Calculated properties

| Formula | Case | Method | Remark | Maximum possible log10 k∞ at 200 °C, k∞ in s⁻¹ | Maximum possible log10 k∞ at 300 °C, k∞ in s⁻¹ | Maximum possible log10 k∞ at 400 °C, k∞ in s⁻¹ |
|---|---|---|---|---|---|---|
| gas-phase reaction RhCl(cod) → RhCl + cod | cod: 1,5-cyclooctadiene | a collision-limit estimate on r2SCAN-D4//PBE0-D3(BJ) | not checked against measurements; spin-orbit coupling is treated only roughly | -21.3 | -14.2 | -9.3 |